In0.978B0.022As (F-43m), random alloy / r2SCAN+rVV10 / E_f -0.3 eV atom⁻¹
CaPdF₆ (#148) / r²SCAN / E_f -2.5 eV atom⁻¹
Ag₀.₃₆₇Pb₀.₆₃₃Se (#225), random substitutional alloy / r2SCAN+rVV10 / E_f -0.4 eV atom⁻¹
TlSrSeCl (R3m) / r2SCAN+rVV10 / E_f -1.8 eV atom⁻¹